First-principles data

cubic antiperovskite Ca3GeO, (100) surface, top layer half a plane of Ca2O, then CaGe, from the bulk band edges by HSE06 (remark: The ionisation energy lies outside the usual range, so it may be wrong) -> ionization potential (IP) 1.54 eV
Zn2TeSe (space group P-4m2), (100) surface, ending in ZnSe over ZnTe, from the bulk band edges by HSE06 -> ionization potential (IP) 5.75 eV
AlF3 (space group P4/mbm), (310) surface, ending in AlF3 over 2 F, from the bulk band edges by r2SCAN -> ionization potential (IP) 10.67 eV
monoclinic Ag2Ga2TeSe3 (space group C2), (20-1) surface, top layer Ag, then Se, from the bulk band edges by r2SCAN+rVV10 -> ionization potential (IP) 5.36 eV
tetragonal sodium tetrasulfide (space group I-42d), (001) surface, top layer 2 S, then Na, 2 S and 2 Na, from the bulk band edges by HSE06 -> ionization potential (IP) 6.11 eV
vacancy-ordered double perovskite cesium hexachloroplatinate (space group Fm-3m), (331) surface, top layer 2 Cl, then CsCl, from the bulk band edges by HSE06 -> ionization potential (IP) 7.95 eV
rhombohedral silicon oxide phosphate (space group R-3), (2-1-16) surface, top layer O (out of 3 O), then 2 O, SiO, 2 O (out of 3 O) and O, from the bulk band edges by HSE06 -> ionization potential (IP) 11.44 eV
monoclinic BaW2TeO9 (space group P2_1), (001) surface, top layer O, then Te, from the bulk band edges by HSE06 -> ionization potential (IP) 8.74 eV
CdI2-type vanadium diiodide, (0001) surface, top layer I, then V, from the bulk band edges by HSE06 -> ionization potential (IP) 6.22 eV
tetragonal Sr2FeSbO6 (space group I4/m), (001) surface, top layer FeSbO4, then Sr2O2, from the bulk band edges by HSE06 -> ionization potential (IP) 6.44 eV
barite (barium sulfate), (100) surface, top layer BaO, then 3 O, from the bulk band edges by HSE06 -> ionization potential (IP) 6.63 eV
LuCu2O4 (space group I41/a), (101) surface, ending in O over O and 3 Cu, from the bulk band edges by r2SCAN -> ionization potential (IP) 6.82 eV